First-principles data

Within harmonic transition-state theory on rev-vdW-DF2, the reaction CoCp(CO)2* + O* → CoCp(CO)* + CO2* on Co(0001) (remark: this method missed its lab check on barriers; only an estimate, as no saddle converged) is found to have a log10(kf/s⁻¹) at 200 °C, per site at unit coverages of 3.2, a log10(kf/s⁻¹) at 300 °C, per site at unit coverages of 5.0, a log10(kf/s⁻¹) at 400 °C, per site at unit coverages of 6.2 and a log10(k_rev/s⁻¹) at 300 °C, per site at unit coverages of 10.2.

the reaction AlH(CH3)2* → Al(CH3)2* + H* on Al-terminated θ-CuAl2(001) precovered with 2.2 acac per nm² (1.83 nm² cell, acac: acetylacetonate) was studied in harmonic transition-state theory on r2SCAN+rVV10//rev-vdW-DF2 (remark: the same calculation in rev-vdW-DF2 missed its lab check on clean surfaces' barriers; the surface itself rearranges; the layer has a lower arrangement that the search missed; counts from the reactant's rearranged layer), where its log10(k_rev/s⁻¹) at 300 °C, per site at unit coverages equals 10.2.

The reaction Si-N + H2 → Si-H + H-N of one molecule with one Si-N bond in Si-rich a-SiN:H with 13 at.% H (Si52N56H16 model) (in the product state for one representative 1.71 Å Si–N bond, attacked Si initially coordinated by 4 N, leaving N by 3 Si at 105° and 117° to that bond) was studied in r2SCAN+rVV10 (remark: the glass is a bond-switching model; the attacked bond doesn't fully break), where its partial charge of the attacked silicon from Bader analysis equals 3.02 e, its AIM charge on the departing nitrogen atom equals -2.00 e, its partial charge (Bader) on the attacking H of the molecule equals -0.68 e and its QTAIM charge of the transferred H atom equals 0.45 e.

An O atom (neighbours Ga at 1.78 Å (which has 4 O), Zn at 1.91 Å (4 O), In at 2.08 Å (6 O)) in amorphous indium gallium zinc oxide with an atomic ratio of In:Ga:Zn = 1:3:6 (defect-free, melt-quenched sample 2, broadened by 1 eV, energy scale aligned to the experimental peak of ZnO) was studied in r2SCAN with a full core hole (remark: not checked against measurements; a learned potential made the glass), where its maximum cross-section σ_max of the 1st of 2 O K-edge absorption peaks equals 0.86 Mb and its oxygen K-edge photoabsorption cross section at peak 2 of 2 equals 0.59 Mb.

The reaction [C6H5N]H* + Ru(EtCp)2 → [C6H5N]Ru(EtCp)* + EtCpH (Ru(EtCp)2 = bis(ethylcyclopentadienyl)ruthenium) at a full inhibitor layer of aniline (bound by aniline + OH* → C6H6N* + H2O; 4.5 per nm²), less one molecule per cell, on OH-terminated amorphous Al2O3 (7.2 OH nm⁻²) (A = 1.11 nm² per cell) was studied in ωB97M-V//r2SCAN+rVV10 (remark: not checked against measurements; a higher saddle may lie on the way; crowded by its periodic images; one patch of a glass that a learned potential made; the slab has a lower form), where its energy barrier with respect to the adsorbed state equals 4.12 eV.

The band of the scissor of BH2 bonded to Ge and Si (one mode per cell) at the reacting site after the step BH3(g) + H* → BH2* + H2(g) (at a surface Ge atom next to Si) on (2×1) phase of H-covered Si(001) (in-plane cell area of 2.4 nm²) was studied in GGA-PBEsol (remark: the product may have lower forms), where its vibrational frequency in the harmonic approximation equals 1022 cm^-1.

Within r2SCAN on r2SCAN+rVV10 geometries, a surface Ga atom (bonded to 4 O, and to N of the adsorbate; 2.6 Å below the adsorbate-free surface's top heavy atom) beside intact adsorbed N2H4 on amorphous InGaZnO4 with a surface OH density of 6.9 nm⁻² (surface coverage 0.86 nm⁻²) (remark: one small patch, and a learned potential made the glass; the surface is metastable, as it has a lower form) is found to have a net Bader charge of the gallium atom in the ground state of 1.92 e and a Bader atomic charge q(Ga) in the core-hole final state, hole charge counted of 2.30 e.

The reaction H* + H* → H2(g) (recombinative desorption) at facing atoms of two dimer rows (Si-H and Ge-H) on (2×1) phase of H-covered Si(001) (A = 2.36 nm² per surface cell) was studied in transition-state theory on r2SCAN+rVV10 (remark: this method missed its lab check on barriers; the path was followed in a higher electronic state), where its log10 of the rate constant in s⁻¹ at 400 °C equals -3.5, its log10 of the rate constant in s⁻¹ at 600 °C equals 0.4, its log10 of the rate constant in s⁻¹ at 800 °C equals 2.8 and its log10 of the rate constant in s⁻¹ at 1000 °C equals 4.4.